Calculated properties

compound & space group & system & method & remark & energy relative to the face-centred cubic (fcc) structure [meV per atom] \\
\hline
Al & Cmcm, No. 63 & - & TPSS & doubtful: it includes the strain energy of another functional's geometry & 109.9 \\
Ag & I4/mmm, No. 139 & - & PET-OMat-S (machine-learned potential) & - & 20.99 \\
hcp Au & P63/mmc & started as hcp & RPBE & doubtful & -1.14 \\
bcc Ir & - & - & LAK & doubtful & 466.9 \\
hcp Ni & P6$_{3}$/mmc, No. 194 & - & WC & doubtful: it includes the strain energy of another functional's geometry & 29.36 \\
9R Li & R$\bar{3}$m, No. 166 & - & PET-MAD-S 1.6 (machine-learned potential) & - & 4.41 \\
Ce & Fm$\bar{3}$m, No. 225 & started as C2/m & SCAN & doubtful: it includes the strain energy of another functional's geometry & 4.41 \\
Cu & Im$\bar{3}$m, No. 229 & - & revPBE & doubtful: it includes the strain energy of another functional's geometry & 47.22 \\
W & Pm-3n & - & EAM (force field) & - & -66.45 \\
hexagonal close-packed Pt & - & - & PBE+SOC & doubtful: it includes the strain energy of another functional's geometry & 58.30 \\